Compound, System, Theory, Remark, Result
α-cristobalite SiO2(101) slab with 4.9 single Si–OH groups per square nanometer of surface, "reaction O-H* + BEt3 → O-BEt2* + C2H6 (first ligand exchange), in-plane supercell area of 1.63 nm²", RPBE//r2SCAN+rVV10, r2SCAN+rVV10 missed its lab check on barriers, "E_act (adsorbed reactants → TS) 1.11 eV; transition-state energy relative to the separated reactants 1.54 eV; reverse energy barrier from the product state before desorption 2.41 eV; largest energy rise from any state to any later state along the reaction coordinate, including product desorption 1.54 eV"
F-terminated Ge(110) with one F per top-layer Ge atom, "etch step F(g) → F (on its neighbour Ge), with the surface's Ge-Ge parted (the first reaction of F• near the Ge-Ge chain bond of (*Ge)(*GeF)2GeF), surface area of 1.36 nm² per cell", r2SCAN+rVV10, this method missed its lab check on barriers; another bond may react more easily; no saddle was found; semilocal DFT tends to lower or remove radicals' barriers, Ea from the initial state of the path 0.00 eV